First-principles data

According to DFT (r2SCAN), Ti2SnC MAX phase (remark: not checked against measurements) has a fraction of the Fermi surface area on open sheets of 99 %. At the DFT (r2SCAN) level, orthorhombic NbRh (Pmma, orthorhombic) (remark: not checked against measurements; the lattice has imaginary phonons at 295 K in one or more functionals) shows a fraction of the Fermi surface area on open sheets of 86 %, a relative Fermi surface area of closed electron-like pockets of 8 % and a closed hole pocket share of the Fermi surface area of 6 %. At the DFT (r2SCAN) level, trigonal Pd2In3 (P-3m1, trigonal) (remark: not checked against measurements) shows a fraction of the Fermi surface area on open sheets of 72 %, a closed hole pocket share of the Fermi surface area of 15 % and a relative Fermi surface area of closed electron-like pockets of 13 %. At the DFT (r2SCAN) level, hexagonal Re3N (P-6m2, hexagonal) (remark: not checked against measurements) shows a fraction of the Fermi surface area on open sheets of 89 % and a relative Fermi surface area of closed electron-like pockets of 11 %. According to DFT (r2SCAN), tetragonal SrAg2Ge2 (I4/mmm, tetragonal) (remark: not checked against measurements) has a fraction of the Fermi surface area on open sheets of 98 % and a closed hole pocket share of the Fermi surface area of 2 %. At the DFT (r2SCAN) level, hexagonal CaPt5 (P6/mmm, hexagonal) (remark: not checked against measurements) shows a fraction of the Fermi surface area on open sheets of 58 % and a closed hole pocket share of the Fermi surface area of 40 %. According to DFT (r2SCAN), ε-Cu3Sn (Pmmn, orthorhombic) (a < b setting) (remark: not checked against measurements) has a fraction of the Fermi surface area on open sheets of 81 % and a closed hole pocket share of the Fermi surface area of 19 %. According to DFT (r2SCAN), L21 Ni2ZrAl (remark: not checked against measurements; the lattice has imaginary phonons at 295 K in one or more functionals) has a fraction of the Fermi surface area on open sheets of 75 %, a relative Fermi surface area of closed electron-like pockets of 13 % and a closed hole pocket share of the Fermi surface area of 11 %.